Computed values

formula; symmetry; theory; result; measured
intermetallic ScMgCu4; F-43m; r2SCAN meta-GGA; "imaginary part of the dielectric constant due to interband transitions at 3 eV 11; imaginary part of the dielectric constant due to interband transitions at 5 eV 7.6"; -
intermetallic Ta3W3Mo2; Immm; r2SCAN meta-GGA; "single-crystal elastic constant C11 446 GPa; single-crystal elastic constant C12 181 GPa; single-crystal elastic constant C13 170 GPa; single-crystal elastic constant C22 385 GPa; single-crystal elastic constant C23 213 GPa; single-crystal elastic constant C33 416 GPa"; -
FrRbO4; C2/m; r2SCAN meta-GGA; "electric field gradient V_zz at Fr 12.4 ×10²¹ V/m²; Fr quadrupolar asymmetry parameter η_Q 0.99; electric field gradient V_zz at Rb -0.56 ×10²¹ V/m²; Rb quadrupolar asymmetry parameter η_Q 0.48; unsigned quadrupole coupling constant (QCC) of Rb 1.82 MHz; highest Rb NQR frequency 0.946 MHz"; -
intermetallic Ta2NiAl3; R-3m; r2SCAN meta-GGA; "imaginary part of the dielectric constant due to interband transitions at 3 eV 16; imaginary part of the dielectric constant due to interband transitions at 5 eV 11"; -
Zr7Ir3; P63mc; r2SCAN meta-GGA; "reflectance at 450 nm 50 %; reflectance at 550 nm 55 %; reflectance at 633 nm 59 %; reflectance at 650 nm 59 %"; -
cementite (triiron carbide); Pnma; r2SCAN meta-GGA; net magnetic moment μ 1.7 μ_B/atom; saturation moment per atom = 1.2 μB (cementite, 291 K, average per Fe atom at 18 C)
Ni2PtZn; I4/mmm; r2SCAN meta-GGA; "ħω_p 5.17 eV; root mean square (RMS) electron velocity on the Fermi surface 3.80 ×10⁵ m/s; ρ·λ 9.92 ×10⁻¹⁶ Ω m²; ħω_p,min 4.93 eV; plasma frequency along the direction where it is highest 5.62 eV; resistivity × MFP along the best axis 9.89 ×10⁻¹⁶ Ω m²"; -
FeCu3La2Sr2O10; Pbam; r2SCAN+U; "unsigned quadrupole coupling constant (QCC) of La 61.8 MHz; highest La NQR frequency 12.9 MHz; electric field gradient V_zz at Fe -2.93 ×10²¹ V/m²; Fe quadrupolar asymmetry parameter η_Q 0.75"; -